First-principles data

With r2SCAN meta-GGA, we obtain for a neutral F monovacancy (4-fold site) in CsLaPbF6 (P3, no. 143) (27-atom cell) a net spin magnetic moment per cell of 1 μ_B and a max. atomic spin moment m_s of 0.118 μ_B.
Calculations on W substituting for Zn in LiNbO3-type ZnTiO3 (R3c) (1 in 8) with DFT (PBEsol) yield a net spin magnetic moment per cell of 1.996 μ_B.
Calculations on a neutral Zn monovacancy in Zn2Cr3GaSe8 (R-3m, no. 166) (28-atom cell) with r2SCAN+rVV10 (remark: not the ground state; doubtful: the moment doesn't fit the electron count, so bands are partly filled on this k-mesh) yield a net spin magnetic moment per cell of 16.4 μ_B and a max. atomic spin moment m_s of 3.010 μ_B.
With r2SCAN+D4, we obtain for a Se-for-Cl substitution in CsICl6 (R-3m, no. 166) (1 in 24) a net spin magnetic moment per cell of 1 μ_B and a max. atomic spin moment m_s of 0.390 μ_B.